1. Ta in Fd-3m, #227: r²SCAN Poisson's ratio (Hill average) 0.367, longitudinal speed of sound in a polycrystal 4.183 km/s, transverse speed of sound in a polycrystal 1.917 km/s, elastic Debye temperature 242.7 K; vs experimental value: Ta (Im-3m): transverse speed of sound = 2.09 km/s; Ta (bcc, Im-3m): Poisson's ratio = 0.342, longitudinal speed of sound = 4100 m/s, Debye temperature = 245 K (298 K)
2. Al6Ba4O12Te in I-43m, #217: r²SCAN Poisson's ratio (Hill average) 0.298, longitudinal speed of sound in a polycrystal 6.182 km/s, transverse speed of sound in a polycrystal 3.316 km/s, elastic Debye temperature 411.3 K
3. CrCs2F6K in Fm-3m, #225: r²SCAN Poisson's ratio (Hill average) 0.285, longitudinal speed of sound in a polycrystal 3.983 km/s, transverse speed of sound in a polycrystal 2.184 km/s, elastic Debye temperature 275.7 K
4. RhZr3 in Pm-3n, #223, in the unit cell of Nb3Rh: r²SCAN Poisson's ratio (Hill average) 0.440, longitudinal speed of sound in a polycrystal 5.376 km/s, transverse speed of sound in a polycrystal 1.763 km/s, elastic Debye temperature 232.2 K; vs experimental value: unstrained RhZr3 (amorphous): Debye temperature = 191 K (calorimetric, liquid quenched)
5. K9NTe3 in Pm-3m, #221: r²SCAN Poisson's ratio (Hill average) 0.282, longitudinal speed of sound in a polycrystal 3.285 km/s, transverse speed of sound in a polycrystal 1.810 km/s, elastic Debye temperature 180.5 K
6. Ba2IrNbO6 in Fm-3m, #225: r²SCAN Poisson's ratio (Hill average) 0.289, longitudinal speed of sound in a polycrystal 6.163 km/s, transverse speed of sound in a polycrystal 3.357 km/s, elastic Debye temperature 469.3 K
7. C15 NbCo2 in Fd-3m: PBEsol Poisson's ratio (Hill average) 0.286, longitudinal speed of sound in a polycrystal 6.747 km/s, transverse speed of sound in a polycrystal 3.695 km/s, elastic Debye temperature 532.4 K; vs experimental value: Debye temperature = 495 K (MgCu2 type, calorimetric, extrapolated to 0 K)
8. ordered Sr0.5Ca0.5Y2O4 in F-43m, #216: HSE06 Poisson's ratio (Hill average) 0.324, longitudinal speed of sound in a polycrystal 6.364 km/s, transverse speed of sound in a polycrystal 3.246 km/s, elastic Debye temperature 428.1 K
9. Li3O4V in I-43m, #217: HSE06 Poisson's ratio (Hill average) 0.206, longitudinal speed of sound in a polycrystal 7.430 km/s, transverse speed of sound in a polycrystal 4.522 km/s, elastic Debye temperature 733.3 K
10. PdZr3 in Pm-3n, #223: PBEsol Poisson's ratio (Hill average) 0.392, longitudinal speed of sound in a polycrystal 4.540 km/s, transverse speed of sound in a polycrystal 1.917 km/s, elastic Debye temperature 238.7 K
11. AlHf3 in Pm-3n, #223: SG4 Poisson's ratio (Hill average) 0.274, longitudinal speed of sound in a polycrystal 4.111 km/s, transverse speed of sound in a polycrystal 2.294 km/s, elastic Debye temperature 280.0 K
12. AlFeRuTa in F-43m, #216: N12 Poisson's ratio (Hill average) 0.251, longitudinal speed of sound in a polycrystal 6.307 km/s, transverse speed of sound in a polycrystal 3.635 km/s, elastic Debye temperature 505.0 K